Compound & System & Theory & Remark & Result \\
\hline
gaseous FeF(CO)4⁻ & singlet, anion of: tetracarbonylfluoroiron & ωB97X-D3(BJ) & - & largest angle subtended at Fe by C and F 180 deg \\
gaseous FeF2(CO)3⁻ & doublet, anion of: tricarbonyldifluoroiron & ωB97X-D3(BJ) & a ground state's spin is unsure & largest angle subtended at Fe by C and F 163 deg; F–Fe–F interatomic angle 89 deg \\